When the reaction Ge2H6(g) → GeH3* + GeH3* (dissociative adsorption) at the two atoms of one dimer (bare Ge and bare Ge) on otherwise H-covered Si(001)-2×1 (2.36 nm² cell) is calculated with r²SCAN+rVV10, the length of the shorter of the two new Ge–Ge bonds in the product is 2.42 angstrom and the length of the longer of the two new Ge–Ge bonds in the product is 2.42 angstrom.